Simulation summary

| crystal | symmetry | system | functional | remark | result |
|---|---|---|---|---|---|
| CdMnTe2 | Cm | +0.75% uniaxial strain along [010] | PBEsol | doubtful | orientationally averaged effective hole mass (harmonic average) 0.376 mₑ |
| ordered Ta₀.₂₅Nb₀.₇₅P | C2 | -0.5% uniaxial strain along [100] | LDA | - | strain energy 0.493 meV per atom; stress along the uniaxial loading direction (positive for tension) -2.010 GPa |